Within PBEsol ΔSCF on r²SCAN+rVV10 geometries, a surface Cu atom (bonded to 9 Cu, and to Bi of the adsorbate; level with the adsorbate-free surface's top heavy atom; one of 3 alike) beside reacted BiCl3 (split into Bi (on Cu) and 3 × Cl (on Cu)) on bare Cu(111) (coverage 1.14 per nm²) (remark: its lab check passed, but had no case like this; other products may be lower) is found to have a Cu 2p3/2 binding energy (referenced to the Fermi level, calibrated to one measured line) of 932.86 eV and a binding energy offset of the copper 2p3/2 photoemission peak from the substrate's own peak of 0.05 eV.